DFT results

[r2SCAN+rVV10] InGeAsS (R3m): total magnetic moment per atom = 0.00 Bohr magnetons per atom
[r2SCANh] CuSiAsS (R3m): total magnetic moment per atom = 0.00 Bohr magnetons per atom
[r2SCAN+rVV10] LiAlSiTe4 (Pm): total magnetic moment per atom = 0.00 Bohr magnetons per atom
[r²SCAN] Lu3InO6 (Ia-3): total magnetic moment per atom = 0.00 Bohr magnetons per atom